We ran HSE on CeSH (P63/mmc) (remark: doubtful) and found that its computed bandgap is 2.0 eV. When Ti4ZnInO2 (P-6m2) (+1.2% biaxial strain in the (10-10) plane) is calculated with r²SCAN, the computed bandgap is 0.0 eV. We ran r2SCAN+SOC on Ba3Mg3Pd3Zn2Cd (Cm) and found that its computed bandgap is 0.0 eV. When BaAu2SiTe4 (I222) is calculated with LC-ωPBE, the computed bandgap is 5.2 eV.